First-principles data

GGA-PBEsol run on orthorhombic TiNiSi [Pnma], (100) surface, 6.1 Å film finished: surface formation energy = 2.9 J/m²
rev-vdW-DF2 run on VTa2NbC4 [Pmm2] finished: electronic DOS in a window of about ±0.4 eV centered on the Fermi energy = 0.426 states/eV per atom
r²SCAN+rVV10 run on MnFe5 [P-3m1, No. 164] finished: electronic DOS in a window of about ±0.4 eV centered on the Fermi energy = 0.728 states/eV per atom, spin polarization around the Fermi energy = -62.83 %, highest spin magnetic moment among all atomic sites = 3.501 μB
GGA-PBE run on α-cristobalite SiO2 [P41212], (001) surface, 8.8 Å film finished: ionisation energy = 8.1 eV; vs measured: SiO2 (amorphous): ionisation energy 9.4 eV